- AlMe3 adsorbed on α-quartz SiO2(10-10) with 7.6 vicinal silanols per nm², molecularly adsorbed at 0.76 per nm²: RPA@PBEsol//r2SCAN+rVV10 (remark: not checked against measurements; counts from the monomer, though the vapour can be largely dimers) adsorption energy E_ads (negative = exothermic) -0.92 eV
- InCl3 on the 2×1 Si(100) surface, each dimer half OH- and half H-terminated, with the OH ends all on one side of the row, molecularly adsorbed at 0.85 per nm²: HSE06-D3//r2SCAN+rVV10 (remark: not checked against measurements; counts from the monomer, though the vapour can be largely dimers) adsorption energy E_ads (negative = exothermic) -1.55 eV
- CO* on Mo(110) at a CO precoverage of 7.1 nm⁻², slab area 1.12 × 10⁻¹⁴ cm² per cell: optB88-vdW//rev-vdW-DF2 (remark: the same calculation in rev-vdW-DF2 missed its lab check on clean surfaces) E_ads (negative if bound) -1.65 eV, ΔΔE_ads vs. clean surface (positive = weaker binding) 0.26 eV
- HCHO/hydroxylated α-Al2O3(0001), bridging OH density 15.3 nm⁻², molecularly adsorbed at 0.73 per nm²: rev-vdW-DF2//r2SCAN+rVV10 (remark: not checked against measurements) adsorption energy E_ads (negative = exothermic) -0.47 eV
- pyrrole adsorbed on amorphous HfO2 with 6.7 OH per nm², coverage 0.84 per nm², intact: RPBE-D3//r2SCAN+rVV10 (remark: not checked against measurements; one small patch, and a learned potential made the glass) adsorption energy E_ads (negative = exothermic) -0.77 eV
- CH3NHCHCH2 on the (0001) surface of ruthenium: rev-vdW-DF2 (remark: this method missed its lab check) E_ads (negative if bound) -2.11 eV, formation energy taking CH4(g), NH3(g) and H2(g) as reference states 1.50 eV